Relaxed structures from a DFT study of TiO2 (P42/mnm); rutile-type structure, in shear on (001) along [010]

They can include metastable forms, forms that only their symmetry keeps from distorting, and reference structures, such as a clean host or a free molecule. Many lattices were held, and may come from another functional.

The crystal (TiO2), relaxed in r2SCAN with its shear strain held at 1.4% and its other strains free:
{"group": "P2_1/c", "cell": {"a": 2.953, "b": 4.597, "c": 5.428, "beta": 122.15}, "sites": [["O", "4e", 0.3066, 0.1953, 0.3046], ["Ti", "2c", 0, 0, 0.5]]}

The crystal (TiO2), relaxed in r2SCAN with its shear strain held at 3.5% and its other strains free:
{"group": "P2_1/c", "cell": {"a": 2.954, "b": 4.601, "c": 5.373, "beta": 121.33}, "sites": [["O", "4e", 0.3089, 0.1946, 0.8038], ["Ti", "2a", 0, 0, 0]]}

The crystal (TiO2), relaxed in r2SCAN with its shear strain held at 7% and its other strains free:
{"group": "P2_1/c", "cell": {"a": 2.958, "b": 4.616, "c": 5.275, "beta": 120.01}, "sites": [["O", "4e", 0.311, 0.1918, 0.8008], ["Ti", "2a", 0, 0, 0]]}

The crystal (TiO2), relaxed in r2SCAN with its shear strain held at 10.5% and its other strains free:
{"group": "P2_1/c", "cell": {"a": 2.965, "b": 4.638, "c": 5.171, "beta": 118.77}, "sites": [["O", "4e", 0.3122, 0.1881, 0.7964], ["Ti", "2a", 0, 0, 0]]}

The crystal (TiO2), relaxed in r2SCAN with its shear strain held at 14% and its other strains free:
{"group": "P2_1/c", "cell": {"a": 2.974, "b": 4.669, "c": 5.057, "beta": 117.62}, "sites": [["O", "4e", 0.3116, 0.1822, 0.7894], ["Ti", "2a", 0, 0, 0]]}

The crystal (TiO2), relaxed in r2SCAN with its shear strain held at 17.5% and its other strains free:
{"group": "P2_1/c", "cell": {"a": 2.983, "b": 4.703, "c": 4.94, "beta": 116.53}, "sites": [["O", "4e", 0.1891, 0.6757, 0.2184], ["Ti", "2d", 0.5, 0, 0.5]]}

The crystal (TiO2), relaxed in r2SCAN with its shear strain held at 21% and its other strains free:
{"group": "P2_1/c", "cell": {"a": 2.994, "b": 4.74, "c": 4.819, "beta": 115.49}, "sites": [["O", "4e", 0.3103, 0.1688, 0.7731], ["Ti", "2a", 0, 0, 0]]}

The crystal (TiO2), relaxed in r2SCAN with its shear strain held at 24.5% and its other strains free:
{"group": "P2_1/c", "cell": {"a": 3.005, "b": 4.78, "c": 4.695, "beta": 114.48}, "sites": [["O", "4e", 0.3115, 0.1626, 0.7652], ["Ti", "2a", 0, 0, 0]]}

The crystal (TiO2), relaxed in r2SCAN with its shear strain held at 28% and its other strains free:
{"group": "P2_1/c", "cell": {"a": 3.014, "b": 4.839, "c": 4.559, "beta": 113.55}, "sites": [["O", "4e", 0.185, 0.6564, 0.7426], ["Ti", "2b", 0.5, 0, 0]]}

The crystal (TiO2), relaxed in r2SCAN with its shear strain held at 33.25% and its other strains free:
{"group": "P2_1/c", "cell": {"a": 2.998, "b": 5.114, "c": 4.205, "beta": 113.24}, "sites": [["O", "4e", 0.3304, 0.1428, 0.7379], ["Ti", "2a", 0, 0, 0]]}

The crystal (TiO2), relaxed in r2SCAN with its shear strain held at 31.5% and its other strains free:
{"group": "P2_1/c", "cell": {"a": 3.006, "b": 4.969, "c": 4.366, "beta": 112.88}, "sites": [["O", "4e", 0.3235, 0.1481, 0.7465], ["Ti", "2a", 0, 0, 0]]}

The crystal (TiO2), relaxed in PBEsol with its shear strain held at 1.4% and its other strains free:
{"group": "P2_1/c", "cell": {"a": 2.939, "b": 4.592, "c": 5.417, "beta": 122.05}, "sites": [["O", "4e", 0.3066, 0.1955, 0.8044], ["Ti", "2a", 0, 0, 0]]}

The crystal (TiO2), relaxed in PBEsol with its shear strain held at 3.5% and its other strains free:
{"group": "P2_1/c", "cell": {"a": 2.94, "b": 4.597, "c": 5.361, "beta": 121.23}, "sites": [["O", "4e", 0.3091, 0.1948, 0.3036], ["Ti", "2c", 0, 0, 0.5]]}

The crystal (TiO2), relaxed in PBEsol with its shear strain held at 7% and its other strains free:
{"group": "P2_1/c", "cell": {"a": 2.944, "b": 4.612, "c": 5.263, "beta": 119.91}, "sites": [["O", "4e", 0.3117, 0.1921, 0.3006], ["Ti", "2c", 0, 0, 0.5]]}

The crystal (TiO2), relaxed in PBEsol with its shear strain held at 10.5% and its other strains free:
{"group": "P2_1/c", "cell": {"a": 2.95, "b": 4.638, "c": 5.156, "beta": 118.68}, "sites": [["O", "4e", 0.3129, 0.1878, 0.2956], ["Ti", "2c", 0, 0, 0.5]]}

The crystal (TiO2), relaxed in PBEsol with its shear strain held at 14% and its other strains free:
{"group": "P2_1/c", "cell": {"a": 2.958, "b": 4.673, "c": 5.038, "beta": 117.55}, "sites": [["O", "4e", 0.3123, 0.1814, 0.2882], ["Ti", "2c", 0, 0, 0.5]]}

The crystal (TiO2), relaxed in PBEsol with its shear strain held at 17.5% and its other strains free:
{"group": "P2_1/c", "cell": {"a": 2.966, "b": 4.707, "c": 4.917, "beta": 116.47}, "sites": [["O", "4e", 0.1877, 0.6749, 0.2198], ["Ti", "2d", 0.5, 0, 0.5]]}

The crystal (TiO2), relaxed in PBEsol with its shear strain held at 21% and its other strains free:
{"group": "P2_1/c", "cell": {"a": 2.976, "b": 4.743, "c": 4.794, "beta": 115.42}, "sites": [["O", "4e", 0.3134, 0.1689, 0.7725], ["Ti", "2a", 0, 0, 0]]}

The crystal (TiO2), relaxed in PBEsol with its shear strain held at 24.5% and its other strains free:
{"group": "P2_1/c", "cell": {"a": 2.986, "b": 4.784, "c": 4.666, "beta": 114.43}, "sites": [["O", "4e", 0.3145, 0.1622, 0.2637], ["Ti", "2c", 0, 0, 0.5]]}

The crystal (TiO2), relaxed in PBEsol with its shear strain held at 28% and its other strains free:
{"group": "P2_1/c", "cell": {"a": 2.988, "b": 4.867, "c": 4.508, "beta": 113.6}, "sites": [["O", "4e", 0.3194, 0.1552, 0.7546], ["Ti", "2a", 0, 0, 0]]}

The crystal (TiO2), relaxed in PBEsol with its shear strain held at 31.5% and its other strains free:
{"group": "P2_1/c", "cell": {"a": 2.981, "b": 5.022, "c": 4.291, "beta": 113.25}, "sites": [["O", "4e", 0.3285, 0.1464, 0.742], ["Ti", "2a", 0, 0, 0]]}

The crystal (TiO2), relaxed in PBEsol with its shear strain held at 29.75% and its other strains free:
{"group": "P2_1/c", "cell": {"a": 2.986, "b": 4.919, "c": 4.42, "beta": 113.21}, "sites": [["O", "4e", 0.3232, 0.1512, 0.7493], ["Ti", "2a", 0, 0, 0]]}

The crystal (TiO2), relaxed in PBEsol with its shear strain held at 35% and its other strains free:
{"group": "P2_1/c", "cell": {"a": 3.097, "b": 5.761, "c": 3.634, "beta": 124.7}, "sites": [["O", "4e", 0.3151, 0.637, 0.1589], ["Ti", "2a", 0, 0, 0]]}

The crystal (TiO2), relaxed in PBEsol with its shear strain held at 33.25% and its other strains free:
{"group": "P2_1/c", "cell": {"a": 3.112, "b": 5.695, "c": 3.679, "beta": 125.47}, "sites": [["O", "4e", 0.314, 0.6388, 0.158], ["Ti", "2a", 0, 0, 0]]}

The crystal (TiO2), relaxed in PBEsol with its shear strain held at 32.37% and its other strains free:
{"group": "P2_1/c", "cell": {"a": 2.981, "b": 5.115, "c": 4.186, "beta": 113.84}, "sites": [["O", "4e", 0.3313, 0.1441, 0.7359], ["Ti", "2a", 0, 0, 0]]}

The crystal (TiO2), relaxed in PBEsol with its shear strain held at 30.85% and its other strains free:
{"group": "P2_1/c", "cell": {"a": 2.984, "b": 4.978, "c": 4.343, "beta": 113.2}, "sites": [["O", "4e", 0.3262, 0.1485, 0.7451], ["Ti", "2a", 0, 0, 0]]}

The crystal (TiO2), relaxed in RPBE with the lattice free:
{"group": "P4_2/mnm", "cell": {"a": 4.687, "c": 2.979}, "sites": [["O", "4f", 0.194, 0.806, 0.5], ["Ti", "2a", 0, 0, 0]]}

The crystal (TiO2), relaxed in RPBE with its shear strain held at 1.4% and its other strains free:
{"group": "P2_1/c", "cell": {"a": 2.979, "b": 4.687, "c": 5.518, "beta": 121.87}, "sites": [["O", "4e", 0.3078, 0.194, 0.3059], ["Ti", "2c", 0, 0, 0.5]]}

The crystal (TiO2), relaxed in RPBE with its shear strain held at 3.5% and its other strains free:
{"group": "P2_1/c", "cell": {"a": 2.98, "b": 4.69, "c": 5.463, "beta": 121.03}, "sites": [["O", "4e", 0.1898, 0.6937, 0.6945], ["Ti", "2b", 0.5, 0, 0]]}

The crystal (TiO2), relaxed in RPBE with its shear strain held at 7% and its other strains free:
{"group": "P2_1/c", "cell": {"a": 2.984, "b": 4.703, "c": 5.367, "beta": 119.68}, "sites": [["O", "4e", 0.3129, 0.1918, 0.8033], ["Ti", "2a", 0, 0, 0]]}

The crystal (TiO2), relaxed in RPBE with its shear strain held at 10.5% and its other strains free:
{"group": "P2_1/c", "cell": {"a": 2.991, "b": 4.721, "c": 5.267, "beta": 118.39}, "sites": [["O", "4e", 0.1854, 0.6893, 0.6998], ["Ti", "2b", 0.5, 0, 0]]}

The crystal (TiO2), relaxed in RPBE with its shear strain held at 14% and its other strains free:
{"group": "P2_1/c", "cell": {"a": 3.002, "b": 4.747, "c": 5.159, "beta": 117.2}, "sites": [["O", "4e", 0.1854, 0.6848, 0.2052], ["Ti", "2d", 0.5, 0, 0.5]]}

The crystal (TiO2), relaxed in RPBE with its shear strain held at 17.5% and its other strains free:
{"group": "P2_1/c", "cell": {"a": 3.015, "b": 4.779, "c": 5.044, "beta": 116.12}, "sites": [["O", "4e", 0.3131, 0.1788, 0.7874], ["Ti", "2a", 0, 0, 0]]}

The crystal (TiO2), relaxed in RPBE with its shear strain held at 21% and its other strains free:
{"group": "P2_1/c", "cell": {"a": 3.03, "b": 4.809, "c": 4.93, "beta": 115.06}, "sites": [["O", "4e", 0.1873, 0.6735, 0.7197], ["Ti", "2b", 0.5, 0, 0]]}

The crystal (TiO2), relaxed in RPBE with its shear strain held at 24.5% and its other strains free:
{"group": "P2_1/c", "cell": {"a": 3.047, "b": 4.844, "c": 4.813, "beta": 114.06}, "sites": [["O", "4e", 0.188, 0.6673, 0.2274], ["Ti", "2d", 0.5, 0, 0.5]]}

The crystal (TiO2), relaxed in RPBE with its shear strain held at 28% and its other strains free:
{"group": "P2_1/c", "cell": {"a": 3.064, "b": 4.882, "c": 4.694, "beta": 113.1}, "sites": [["O", "4e", 0.3128, 0.1612, 0.265], ["Ti", "2c", 0, 0, 0.5]]}

The crystal (TiO2), relaxed in RPBE with its shear strain held at 35% and its other strains free:
{"group": "P2_1/c", "cell": {"a": 3.031, "b": 5.322, "c": 4.205, "beta": 112.47}, "sites": [["O", "4e", 0.3373, 0.1399, 0.7401], ["Ti", "2a", 0, 0, 0]]}

The crystal (TiO2), relaxed in RPBE with its shear strain held at 31.5% and its other strains free:
{"group": "P2_1/c", "cell": {"a": 3.059, "b": 4.995, "c": 4.521, "beta": 112.23}, "sites": [["O", "4e", 0.1804, 0.6523, 0.2448], ["Ti", "2d", 0.5, 0, 0.5]]}
